DFT results

Compound & System & Theory & Remark & Result \\
\hline
dimer-reconstructed Si(100)-(2×1) surface with each dimer atom capped by one F & etch step F2(g) → F (on a further Si) + F (on a further Si and a further Si), with the surface's Si-Si parted (the first reaction of F2 near the Si-Si back bond of (*Si)SiF3; once the site has reacted with 2 F2), 1.18 nm² surface cell & r2SCAN+rVV10 & the saddle may be that of another motion & ΔE_ZPE for the barrier measured from the adsorbed state 0.00 eV; zero-point energy correction to the transition-state energy, relative to the separated reactants 0.02 eV \\
Si(001) 2×1 surface, H-terminated away from the reaction site, with one Sb atom in the nearest top-layer site of the same kind not bonded to the reaction site & reaction Cl* + H* → HCl(g) (recombinative desorption) at neighbouring atoms of two dimers in one row (Si-Cl and Si-H), no hydrogen adsorbed on antimony, 2.36 nm^2 supercell & r2SCAN+rVV10 & - & zero-point energy correction to the activation energy -0.08 eV; difference in zero-point energy between the separated products and the reactant state (products minus reactant) -0.08 eV \\
β-Si3N4 (0001) surface with NH2 and NH densities of 6.0 and 6.0 nm⁻², respectively & reaction N-H* + N-SiH2(NHtBu)* → (N)2SiH2* + tBuNH2 (later ligand exchange; following N-H* + SiH2(NHtBu)2 → N-SiH2(NHtBu)* + tBuNH2; the grafted Si is bonded to one NH of the surface), 1.50 nm² surface cell & r2SCAN+rVV10 & - & zero-point energy correction to the activation energy 0.02 eV; difference in zero-point energy between the separated products and the reactant state (products minus reactant) 0.02 eV \\
α-quartz SiO2(0001) with 9.7 geminal silanols per nm² & etch step (*O)2SiF2 + CHF3(g) → (*O)SiF3 + *OCHF2 (CHF3 breaking the Si-O back bond), 1.44 nm² cell & r2SCAN+rVV10 & - & zero-point vibrational energy (ZPVE) correction to the barrier height from the adsorbed state -0.02 eV; ZPE correction to the transition-state energy relative to the separated reactants 0.00 eV; vibrational zero-point correction to ΔE_ads of the unreacted molecule 0.02 eV; ZPE correction to ΔE_rxn (product relative to separated reactants) 0.06 eV \\
(111) surface of platinum carrying 3.7 Cl per nm² on the terrace & etch step *PtCl3 + *Cl → PtCl4(g) (the Pt is an adatom, and takes Cl from the terrace), 1.07 nm² surface cell & r2SCAN+rVV10 & its electronic state is in doubt & ZPE correction to the activation energy -0.01 eV \\
H/Si(001)-(2×1), H-covered everywhere but the reaction site & reaction GeH3* → GeH* + H2(g) (elimination from an adsorbed fragment; the group's H leaves with one of its own H atoms) at the two atoms of one dimer (Ge-GeH3 and Ge-H), 2.36 nm² surface cell & r2SCAN+rVV10 & - & zero-point energy correction to the activation energy -0.12 eV; difference in zero-point energy between the separated products and the reactant state (products minus reactant) -0.16 eV \\
F/H-terminated AlN(10-10) (one F per surface Al, one H per surface N) & etch step *NH + HBr(g) → Br (on 1 Al) + *NH-H (HBr splitting its H-Br bond), 0.93 nm² surface cell & r2SCAN+rVV10 & - & zero-point vibrational energy (ZPVE) correction to the barrier height from the adsorbed state 0.00 eV; ZPE correction to the transition-state energy relative to the separated reactants 0.03 eV; vibrational zero-point correction to ΔE_ads of the unreacted molecule 0.03 eV; ZPE correction to ΔE_rxn (product relative to separated reactants) 0.14 eV \\
hydroxylated wurtzite ZnO(0001), with 5.6 bridging OH per nm² & reaction O-H* + O-GaMe2* → (O)2GaMe* + CH4 (later ligand exchange; following O-H* + GaMe3 → O-GaMe2* + CH4; the grafted Ga is bonded to one O and one OH of the surface), 1.08 nm² cell & r2SCAN+rVV10 & the polar slab has an unscreened field & zero-point correction to the activation barrier (from an intermediate) -0.11 eV \\
H/Ge(001)-(2×1), H-covered everywhere but the reaction site & reaction SiH3* + H* → SiH2* + H2(g) (elimination from an adsorbed fragment; the group's H leaves with the other site's H) at neighbouring atoms of two dimers in one row (Ge-SiH3 and Ge-H), 2.56 nm² surface cell & r2SCAN+rVV10 & - & zero-point energy correction to the activation energy -0.07 eV \\
otherwise hydrogen-covered 4H-SiC(000-1) & reaction C2H2(g) → C2H2* (addition to dangling bonds; one C atom bonds to the bare site) at a bare C atom, neighbouring C capped by H, 0.98 nm² simulation cell & r2SCAN+rVV10 & - & ZPE(TS) − ZPE(adsorbed state) -0.02 eV; zero-point energy correction to the transition-state energy relative to the separated reactants 0.00 eV; zero-point vibrational contribution to ΔE_ads in the pre-reaction state 0.02 eV; ZPE(product) − ZPE(separated reactants) 0.09 eV \\
GaN(10-10) with NH2 on every surface Ga and H on every surface N, one per atom & reaction N-H* + SiMe3(NMe2) → N-SiMe3* + HNMe2 (first ligand exchange), 0.99 nm² surface cell & r2SCAN+rVV10 & - & ZPE(TS) − ZPE(adsorbed state) -0.11 eV; zero-point energy correction to the transition-state energy relative to the separated reactants -0.10 eV; zero-point vibrational contribution to ΔE_ads in the pre-reaction state 0.01 eV; ZPE correction to the reaction energy, separated reactants → separated products 0.03 eV \\
bixbyite-structure Y2O3(111) surface hydroxylated with 3.1 bridge-bonded OH per nm² & reaction O-H* + HfCl4 → O-HfCl3* + HCl (first ligand exchange), 1.94 nm² surface cell & r2SCAN+rVV10 & the saddle may be that of another motion & ZPE(TS) − ZPE(adsorbed state) -0.12 eV; zero-point energy correction to the transition-state energy relative to the separated reactants -0.07 eV \\
hydroxylated α-Al2O3(0001), with 15.3 bridging OH per nm² & reaction O-H* + AlMe2(OiPr) → O-AlMe2* + iPrOH (first ligand exchange), 1.37 nm² supercell & r2SCAN+rVV10 & - & ZPE contribution to E_a (from the adsorbed state) -0.10 eV; zero-point energy correction to the transition-state energy relative to the separated reactants -0.07 eV; ΔZPE_ads (pre-reaction state) 0.04 eV; ZPE correction to the reaction energy from separated reactants to separated products 0.02 eV \\
monoclinic HfO2(-111) ALD starting surface with 2.3 terminal hydroxyls and 2.3 bridging hydroxyls (OH) per nm² & reaction O-H* + O-HfCl3* → (O)2HfCl2* + HCl (later ligand exchange; following O-H* + HfCl4 → O-HfCl3* + HCl; the grafted Hf is bonded to two O and one OH of the surface), 1.31 nm² surface cell & r2SCAN+rVV10 & - & zero-point energy correction to the activation energy -0.12 eV; difference in zero-point energy between the separated products and the reactant state (products minus reactant) -0.15 eV \\
bare GaAs(110) surface & reaction AsH3(g) → AsH2* + H* (dissociative adsorption; AsH2 goes to the Ga atom and H to the As atom) at two top atoms that surface each other across a trough (bare Ga and bare As), 1.35 nm² surface cell & r2SCAN+rVV10 & - & ZPE(TS) − ZPE(adsorbed state) -0.10 eV; zero-point energy correction to the transition-state energy relative to the separated reactants -0.04 eV; zero-point vibrational contribution to ΔE_ads in the pre-reaction state 0.06 eV; ZPE(product) − ZPE(separated reactants) 0.04 eV \\
Ru(0001) clean surface & reaction Pt(MeCp)Me3 → Pt(MeCp)Me2* + Me* (dissociative adsorption), 1.01 nm² surface cell & r2SCAN+rVV10 & - & ZPE(TS) − ZPE(adsorbed state) -0.08 eV; zero-point energy correction to the transition-state energy relative to the separated reactants -0.11 eV; zero-point vibrational contribution to ΔE_ads in the pre-reaction state -0.03 eV \\
clean Ge(001)-(2×1) apart from the reaction site & reaction H* + Cl* → HCl(g) (recombinative desorption) at neighbouring atoms of two dimers in one row (Ge-H and Sn-Cl), 2.56 nm² surface cell & r2SCAN+rVV10 & the saddle may be that of another motion & zero-point energy correction to the activation energy -0.02 eV \\
hydroxylated β-Ga2O3(010), with 5.8 terminal OH and 5.8 bridging OH per nm² & reaction O-H* + SnMe(NMe2)3 → O-SnMe(NMe2)2* + HNMe2 (first ligand exchange), 1.37 nm² cell & r2SCAN+rVV10 & - & ZPE(TS) − ZPE(adsorbed state) -0.06 eV; zero-point energy correction to the transition-state energy relative to the separated reactants -0.05 eV; zero-point vibrational contribution to ΔE_ads in the pre-reaction state 0.00 eV; ZPE correction to the reaction energy, separated reactants → separated products 0.03 eV \\